With HSE06, we obtain for scheelite-type strontium chromate(001) (6.1 Å film) an ionization energy of 8.10 eV.